DFT results

Within scalar-relativistic ωB97M-V, a single gas-phase pair of neutral Be and Lu atoms (lowest state identified, spin-unrestricted SCF) (remark: unlike r2SCAN's) is found to have a net number of unpaired spins (0.3 Å apart) of 1, a net number of unpaired spins (0.35 Å apart) of 1 and a net number of unpaired spins (2.2 Å apart) of 1.

an isolated pair of neutral Ar and Ru atoms (lowest electronic state found, spin-unrestricted) was studied in scalar-relativistic PBE0 (remark: unlike r2SCAN's), where its net number of unpaired spins (0.4 Å apart) equals 0.00 and its net number of unpaired spins (1 Å apart) equals 0.00.

Within scalar-relativistic PBE0, a single gas-phase pair of neutral Y and Hg atoms (lowest state identified, spin-unrestricted SCF) (remark: unlike r2SCAN's) is found to have a net number of unpaired spins (0.7 Å apart) of 1 and a net number of unpaired spins (2.4 Å apart) of 1.

a single gas-phase pair of neutral V and Cu atoms (lowest state identified, spin-unrestricted SCF) was studied in scalar-relativistic r2SCAN, where its net number of unpaired spins (0.2 Å apart) equals 4, its net number of unpaired spins (0.25 Å apart) equals 4, its net number of unpaired spins (0.3 Å apart) equals 4, its net number of unpaired spins (0.35 Å apart) equals 2, its net number of unpaired spins (0.4 Å apart) equals 2 and its net number of unpaired spins (0.45 Å apart) equals 0.00.

an isolated pair of neutral P and Xe atoms (lowest electronic state found, spin-unrestricted) was studied in scalar-relativistic r2SCAN, where its net number of unpaired spins (1.2 Å apart) equals 1, its net number of unpaired spins (1.3 Å apart) equals 1, its net number of unpaired spins (1.4 Å apart) equals 1, its net number of unpaired spins (1.5 Å apart) equals 1, its net number of unpaired spins (1.6 Å apart) equals 1 and its net number of unpaired spins (1.8 Å apart) equals 1.

Within scalar-relativistic r2SCAN, an isolated pair of neutral V and Rb atoms (lowest electronic state found, spin-unrestricted) is found to have a net number of unpaired spins (2 Å apart) of 6, a net number of unpaired spins (2.2 Å apart) of 6, a net number of unpaired spins (2.4 Å apart) of 6, a net number of unpaired spins (2.6 Å apart) of 4 and a net number of unpaired spins (2.8 Å apart) of 4.

Within scalar-relativistic PBE0, a single gas-phase pair of neutral V and Ta atoms (lowest state identified, spin-unrestricted SCF) (remark: unlike r2SCAN's) is found to have a net number of unpaired spins (0.35 Å apart) of 0.00 and a net number of unpaired spins (1.8 Å apart) of 2.

Within scalar-relativistic MP2, a single gas-phase pair of neutral Si and Te atoms (lowest state identified, spin-unrestricted SCF) (remark: unlike r2SCAN's) is found to have a net number of unpaired spins (0.45 Å apart) of 2.

a single gas-phase pair of neutral Mg and Cr atoms (lowest state identified, spin-unrestricted SCF) was studied in scalar-relativistic PBE0 (remark: unlike r2SCAN's), where its net number of unpaired spins (1.5 Å apart) equals 6.

Within scalar-relativistic r2SCAN, a single gas-phase pair of neutral Sc and Rh atoms (lowest state identified, spin-unrestricted SCF) is found to have a net number of unpaired spins (1.4 Å apart) of 0.00, a net number of unpaired spins (1.5 Å apart) of 0.00, a net number of unpaired spins (1.6 Å apart) of 0.00 and a net number of unpaired spins (1.8 Å apart) of 0.00.

Within scalar-relativistic r2SCAN, a single gas-phase pair of neutral Mg and As atoms (lowest state identified, spin-unrestricted SCF) is found to have a net number of unpaired spins (0.5 Å apart) of 1, a net number of unpaired spins (0.6 Å apart) of 1, a net number of unpaired spins (0.7 Å apart) of 1, a net number of unpaired spins (0.8 Å apart) of 1, a net number of unpaired spins (0.9 Å apart) of 1 and a net number of unpaired spins (1 Å apart) of 1.

Within scalar-relativistic CCSD(T), a single gas-phase pair of neutral Al and Ti atoms (lowest state identified, spin-unrestricted SCF) (remark: less sure, as one determinant describes the pair poorly; unlike r2SCAN's) is found to have a net number of unpaired spins (0.8 Å apart) of 1.

a single gas-phase pair of neutral Co and W atoms (lowest state identified, spin-unrestricted SCF) was studied in scalar-relativistic MP2 (remark: unlike r2SCAN's), where its net number of unpaired spins (1.5 Å apart) equals 1.

Within scalar-relativistic CCSD(T), a single gas-phase pair of neutral Ti and Ge atoms (lowest state identified, spin-unrestricted SCF) (remark: unlike r2SCAN's) is found to have a net number of unpaired spins (2 Å apart) of 0.00.

Within scalar-relativistic Hartree-Fock, a single gas-phase pair of neutral S and Ca atoms (lowest state identified, spin-unrestricted SCF) (remark: unlike r2SCAN's) is found to have a net number of unpaired spins (0.2 Å apart) of 4, a net number of unpaired spins (0.25 Å apart) of 4, a net number of unpaired spins (0.7 Å apart) of 6, a net number of unpaired spins (0.8 Å apart) of 6 and a net number of unpaired spins (1.5 Å apart) of 2.

Within scalar-relativistic CCSD(T), an isolated pair of neutral Li and V atoms (lowest electronic state found, spin-unrestricted) (remark: unlike r2SCAN's) is found to have a net number of unpaired spins (0.2 Å apart) of 0.00, a net number of unpaired spins (0.25 Å apart) of 0.00, a net number of unpaired spins (0.3 Å apart) of 0.00, a net number of unpaired spins (1.1 Å apart) of 0.00, a net number of unpaired spins (1.2 Å apart) of 0.00 and a net number of unpaired spins (1.3 Å apart) of 4.